Calculated properties

1. CsCl-type GdCd in Pm-3m, (110) surface, ending in GdCd over GdCd: DFT (r2SCAN) surface energy γ 0.96 J m-2
2. (001)-oriented FeIr2 surface in Cmcm, #63, terminated by FeIr2 over FeIr2: DFT (r2SCAN) outward displacement of the outermost Ir atoms relative to the slab centre -0.04 angstrom, outward displacement of the outermost Fe atoms relative to the slab centre -0.08 angstrom
3. Ba2MgSi2O7 in C2/c, Ba on Mg's site: r2SCAN with HSE06 band edges ZPL energy for electron capture by the +1 charge state 5.16 eV, lattice relaxation energy for electron capture by the +1 charge state 1.37 eV, average phonon energy for electron capture in charge state +1 62 meV, Huang–Rhys factor (lower bound) for electron capture in the +1 charge state 22.0, classical electron capture barrier for charge state +1 2.62 eV, emission peak energy for radiative electron capture in charge state +1 3.79 eV
4. Gd2S3-type Y2O3 in Pnma, #62, yttrium vacancy, site 4c at 0.18 0.25 0.2: r2SCAN with HSE06 band edges (remark: further charges may be stable) charge-state transition level (+/2-) referenced to the VBM 0.87 eV, charge-state transition level (+/2-) under the CBM 3.41 eV, charge-state transition level (2-/3-) referenced to the VBM 1.18 eV, charge-state transition level (2-/3-) under the CBM 3.10 eV
5. CaZr2TeO8 in Cmmm, Ca on Zr's site: r2SCAN with HSE06 band edges ZPL energy for electron capture by the -1 charge state 2.68 eV, lattice relaxation energy for electron capture by the -1 charge state 1.54 eV, average phonon energy for electron capture in charge state -1 56 meV, Huang–Rhys factor (lower bound) for electron capture in the -1 charge state 27.4, classical electron capture barrier for charge state -1 0.21 eV, emission peak energy for radiative electron capture in charge state -1 1.14 eV
6. GaTeS (11.4% S) in P6_3/mmc, #194, random solid solution: r2SCAN+rVV10 mean first-shell distance R for Ga–Te pairs 2.66 angstrom, mean first-shell distance R for Ga–S pairs 2.38 angstrom
7. InGaZnO4 in P2/m, Si on Ga's site next to a vacancy of O, an ordered alloy: DFT (r2SCAN) metastable charge-state transition level (3+/2+) referenced to the VBM 1.63 eV, metastable charge-state transition level (2+/+) referenced to the VBM 0.78 eV
8. chalcopyrite CuBS2: r2SCAN with HSE06 band edges p-type Fermi-level pinning energy relative to the valence band maximum -0.75 eV, n-type pinning energy below the conduction band minimum 1.49 eV
9. (0001)-oriented NdAu3Al7 surface in R-3c, #167, terminated by half a layer of Al over Au3Al: DFT (r2SCAN) work function Φ 4.44 eV
10. Cu2CdSnTe4 in I-42m, Cu on Cd's site, in the growth that favours it most: r2SCAN+rVV10 with HSE06 band edges defect formation energy at the valence band maximum (q = 0) 0.39 eV, defect formation energy at the valence band maximum (q = -1) 0.43 eV
11. (10-11)-oriented ReBe2 surface in P6_3/mmc, #194, terminated by half a layer of Re over 2 Be: DFT (r2SCAN) work function Φ 4.64 eV
12. (112)-oriented NiSO4 surface in Cmcm, #63, terminated by O over O and O, from the bulk band edges: r2SCAN+U ionization potential (IP) 8.32 eV
13. ordered Hf0.5Zr0.5O2 in Pc, #7, yttrium-for-hafnium substitution, an ordered alloy: DFT (r2SCAN) charge-state transition level (0/-) referenced to the VBM 0.04 eV
14. WS2, Co_i diffusion, bulk 2H, q = 0, unpaired electrons: 1: hybrid DFT (HSE06) (remark: this method missed its lab check) (0 0 1) in-plane migration barrier 0.81 eV
15. Ta0.25Hf0.75Al3 in I4/mmm, #139, random solid solution: DFT (r2SCAN) volume per atom 16.6 A^3/atom
16. (010)-oriented CaPdIn4 surface in Cmcm, #63, terminated by In over Ca: DFT (r2SCAN) work function Φ 3.92 eV
17. BaMgTe2 in Pnma, #62, magnesium self-interstitial: hybrid DFT (HSE06) (remark: further charges may be stable) charge-state transition level (2+/+) referenced to the VBM 1.84 eV, charge-state transition level (2+/+) under the CBM 0.11 eV
18. Mg2CdTe3 in Cc, #9, tellurium vacancy, site 4a at 0.37 0.09 0.12, in the growth that favours it most: r2SCAN+rVV10 with HSE06 band edges (remark: further charges may be stable) defect formation energy at the valence band maximum (q = +2) -0.16 eV, defect formation energy at the valence band maximum (q = +1) 1.47 eV, defect formation energy at the valence band maximum (q = 0) 2.19 eV, defect formation energy at the valence band maximum (q = -1) 4.47 eV, defect formation energy at the valence band maximum (q = -2) 6.75 eV
19. Ca2ZrO4 in Pbam, #55, electron self-trapping: DFT (r2SCAN) polaron self-trapping energy 0.38 eV, Ec − Et 1.38 eV, lattice distortion energy 1.00 eV, activation energy for hopping 0.05 eV
20. ordered ZnTe0.5Se0.5 in Cm, #8, selenium vacancy, site 2a at 0.93 0 0.29: r2SCAN+rVV10 with HSE06 band edges charge-state transition level (2+/0) referenced to the VBM 0.81 eV, charge-state transition level (2+/0) under the CBM 1.29 eV, charge-state transition level (0/2-) referenced to the VBM 1.47 eV, charge-state transition level (0/2-) under the CBM 0.63 eV
21. ScVO2(SeO3)2 in P2_1/c, #14, interstitial hydrogen: r2SCAN with HSE06 band edges zero-phonon line for hole capture in charge state 0 2.04 eV, dFC (hole capture, initial charge state 0) 0.90 eV, mean phonon energy ħω for hole capture at q = 0 86 meV, classical activation energy for non-radiative capture of a hole by the defect with charge 0 0.36 eV, luminescence band maximum for radiative capture of a hole by the defect with charge 0 1.14 eV, emission linewidth at 300 K for hole capture by the 0 charge state 0.68 eV
22. Dy2O3 in Ia-3, Zr on Dy's site, site 8a at 0 0 0: r2SCAN with HSE06 band edges (remark: further charges may be stable) zero-phonon line for hole capture in charge state 0 4.52 eV, dFC (hole capture, initial charge state 0) 1.04 eV, mean phonon energy ħω for hole capture at q = 0 62 meV, Huang–Rhys factor (lower bound) for hole capture in the 0 charge state 16.8, classical activation energy for non-radiative capture of a hole by the defect with charge 0 2.93 eV, luminescence band maximum for radiative capture of a hole by the defect with charge 0 3.48 eV
23. (0001)-oriented Ba5Er2Al2ZrO13 surface in P6_3/mmc, #194, terminated by half a layer of BaO over Al, from the bulk band edges: hybrid DFT (HSE06) (remark: 4f levels left out) ionization potential (IP) 5.16 eV
24. Bi2GaO5 in C2/c, #15: DFT (r2SCAN) N(EF) with SOC 0.08 per eV per atom
25. zinc-blende GaSb, tellurium-for-antimony substitution, in the growth that favours it most: r2SCAN+rVV10 with HSE06 band edges (remark: further charges may be stable) formation energy for EF in the middle of the band gap 0.58 eV
26. (10-11)-oriented Ag6CoF12 surface in R-3, #148, terminated by 2 F over Ag: DFT (r2SCAN) surface energy γ 0.39 J m-2
27. MgZnSe2 in P-4m2, interstitial Mg: hybrid DFT (HSE06) (remark: further charges may be stable) charge-state transition level (2+/0) referenced to the VBM 2.34 eV, charge-state transition level (2+/0) under the CBM 0.60 eV
28. ordered GaSb0.75As0.25 in I-42m, #121, antimony-on-arsenic antisite defect, in the growth that favours it most: r2SCAN+rVV10 with HSE06 band edges formation energy for EF in the middle of the band gap -0.03 eV
29. Li2AuSn2 in I41/amd, (101) surface, ending in Li over Au: DFT (r2SCAN) work function Φ 3.99 eV
30. rock-salt SrSe in Fm-3m, interstitial H: hybrid DFT (HSE06) charge-state transition level (+/-) referenced to the VBM 1.79 eV, charge-state transition level (+/-) under the CBM 1.28 eV
31. InSiSe3 in P-31m, self-trapped hole: r2SCAN+rVV10 (remark: no self-trapped carrier was found) polaron self-trapping energy 0.00 eV
32. BaYAgO3 in P21/m, (011) surface, ending in Ba over O and AgO, from the bulk band edges: hybrid DFT (HSE06) ionization potential (IP) 3.97 eV